{"formula": "near-interfacial O_i defect in an a-HfO₂/a-InGa₃Zn₂O₈ stack", "case": "distance to interface 1 = 3.1 Å, in a-HfO₂, local coordination 1 Hf + 2 O at q = +2, 4 Hf at q = -2", "xc": "HSE", "remark": "one site in one model; the defect moves or rebonds away from this site; this method missed its lab check", "isotropic O-17 hyperfine coupling constant of the atom with the largest spin density, charge state +1 [MHz]": -53.8}